DFT results

β-Si₃N₄(0001) surface with 6.0 NH₂/nm² and 6.0 NH/nm², reaction N-H* + SiHMe3 → N-SiMe3* + H2 (first ligand exchange), computational cell spanning 1.50 nm^2 by transition-state theory on rev-vdW-DF2//r2SCAN+rVV10 (remark: r2SCAN+rVV10 missed its lab check on barriers) → log10 of the rate of crossing the barrier in s⁻¹ (from the gas at 1 Torr, per free site, 100 °C) -18.6, log10 of the rate of crossing the barrier in s⁻¹ (from the gas at 1 Torr, per free site, 200 °C) -14.6, log10 of the rate of crossing the barrier in s⁻¹ (from the gas at 1 Torr, per free site, 300 °C) -12.0, log10 of the rate of crossing the barrier in s⁻¹ (from the gas at 1 Torr, per free site, 400 °C) -10.2, log10 of the rate constant of crossing the barrier in s⁻¹ (from the adsorbed state, 100 °C) -10.8, log10 of the rate constant of crossing the barrier in s⁻¹ (from the adsorbed state, 200 °C) -6.1
(100) silicon with a 2×1 dimer reconstruction and every dimer atom singly Br-terminated, etch step (*Si)2SiBr2 + HCl(g) → (*Si)SiBr2Cl + *SiH (HCl breaking the Si-Si back bond; once the site has reacted with 1 Br2), lateral cell size: 1.18 nm² by transition-state theory on r2SCAN+rVV10 (remark: this method missed its lab check on barriers; a barrierless path may exist; a lower path may exist; includes the strain of a crowded layer; one ligand starts as a bridge to another atom) → log10 of the rate of crossing the barrier in s⁻¹ (from the gas at 1 Torr, per free site, 25 °C) -29.1, log10 of the rate of crossing the barrier in s⁻¹ (from the gas at 1 Torr, per free site, 250 °C) -15.6, log10 of the rate of crossing the barrier in s⁻¹ (from the gas at 1 Torr, per free site, 600 °C) -8.4, log10 of the rate constant of crossing the barrier in s⁻¹ (from the adsorbed state, 25 °C) -23.1, log10 of the rate constant of crossing the barrier in s⁻¹ (from the adsorbed state, 250 °C) -8.4